First-principles data

ScGeIO₆ (P312) was studied in MACE-MPA-0 (machine-learned potential), where its lowest ω_opt(Γ) (< 0 if imaginary) equals -120.4 cm-1.

MgLa₂HfO₆ (R-3) was studied in HSEsol, where its lowest ω_opt(Γ) (< 0 if imaginary) equals -57.05 cm-1.

RbLi₂YCl₆ (R-3) (pressurized to 4 GPa) was studied in r²SCAN, where its lowest ω_opt(Γ) (< 0 if imaginary) equals 53.99 cm-1, its ε∞ (isotropic average) equals 2.659, its directionally averaged long-wavelength refractive index equals 1.631 and its extraordinary minus ordinary refractive index equals -0.078.

V₃Mo₅ (P4/mmm) (pressurized to 8 GPa) was studied in r²SCAN, where its lowest ω_opt(Γ) (< 0 if imaginary) equals 71.17 cm-1.

Within SevenNet-0 (machine-learned potential), TiTaNb₂Ge₂ (P4mm) is found to have a lowest ω_opt(Γ) (< 0 if imaginary) of 95.21 cm-1.

Ti₃Mo₂Zn (P4/mmm) was studied in PET-OMat-S (machine-learned potential), where its lowest ω_opt(Γ) (< 0 if imaginary) equals 42.25 cm-1.

HfAuZn₂ (F-43m) was studied in SevenNet-l3i5 (machine-learned potential), where its lowest ω_opt(Γ) (< 0 if imaginary) equals 77.64 cm-1.

Mg₆SO₃Se₂ (P1) (+1% isotropic strain within the (100) plane) was studied in PBEsol, where its lowest ω_opt(Γ) (< 0 if imaginary) equals 64.48 cm-1, its ε∞ (isotropic average) equals 4.530 and its directionally averaged long-wavelength refractive index equals 2.128.